Simulation summary

Crystal; Space group; System; Theory; Result
Ca2NbN3 (calcium niobium nitride); C2/c; -3% biaxial strain in the (010) plane, other dimensions held; SevenNet-l3i5+D3(BJ) (machine-learned potential); "energy relative to the unstrained cell 18.74 meV/atom; mean in-plane stress, positive in tension -6.940 GPa"
intermetallic Nb2In; Cmcm; -; DFT-PBEsol; density of states within about 0.2 eV of the Fermi level 0.637 states/eV per atom
Ge2S3H2; R-3; at 4.5 GPa; rev-vdW-DF2; volume 17.1 Å³/atom
Al2Cd2S2Se3; P-3m1; on the lattice of Mg2Al2S2Se3; HSE06+D3(BJ); mean electron effective mass 0.29 m_e